With PBEsol on HSE06 geometries, we obtain for titanium at the silicon position complexed with an oxygen interstitial (Ti_Si–O_i) in 4H-silicon carbide (space group P6_3mc) (4H polytype, charge +1, spin 1/2, on the quasi-cubic site of Si, about Cs symmetry, nucleus: C with 1 O at 1.37 Å, 2 Si at 1.84 Å and 1 Ti at 2.35 Å, with the most spin) an isotropic HFCC for ¹³C of 35.8 MHz, a dipolar ¹³C hyperfine coupling constant T (A∥ = a_iso + 2T) of 40.3 MHz and a local spin population from Voronoi analysis of 0.406 electrons. Calculations on S on C's site next to S on C's site in C (space group Fd-3m) (charge +1, spin 1/2, about C2h symmetry, nucleus: C with 4 C at 1.53 to 1.57 Å, 2.55 Å from the atom with the most spin, mean of 4 alike) with DFT-HSE06 yield an isotropic HFCC for ¹³C of 6.46 MHz, a dipolar ¹³C hyperfine coupling constant T (A∥ = a_iso + 2T) of 0.70 MHz, a local spin population from Voronoi analysis of 0.004 electrons, an integrated s spin density inside the atomic PAW sphere of 0.001 electrons and a spin-up minus spin-down p occupation in the atom's PAW sphere of -0.002 electrons.